LaAgNiZn (R3m); HSE06; elastic modulus C13: 51.56 GPa; elastic modulus C33: 97.45 GPa; elastic modulus C44: 21.06 GPa; Poisson's ratio ν_H in the Hill approximation: 0.353; polycrystalline longitudinal sound velocity: 3.713 km/s; aggregate shear-wave velocity V_S: 1.771 km/s